{"formula": "aqueous oxidation of the Si-Ge bond of SiH-Ge at a corner of a ten-atom cage cut from silicon and capped with H, as on a (111) face, with Si elsewhere (a cluster model of SiGe) by H2O2", "case": "3 further explicit waters, etchant at 1 mol/L, multistep oxidation", "xc": "B3LYP-D4/C-PCM", "remark": "this method missed its lab check; ωB97M-V's barriers for Ge and SiGe are far above those from measured etch rates", "G(top) − G(bottom) at 25 °C for the two points that set the ωB97M-V barrier [kJ mol⁻¹]": 133.9}
{"formula": "hexagonal wurtzite AlN(0001) slab between the Ti-terminated (111) surfaces of two TiN electrodes shorted together", "case": "16 cation planes thick, rock-salt TiN strained to fit the film, abrupt single-domain model", "xc": "RPBE on r2SCAN+rVV10 geometries", "remark": "not checked against measurements; sensitive to spin", "out-of-plane electric field in the film (negative when opposite to the polarization) [MV/cm]": 0.9}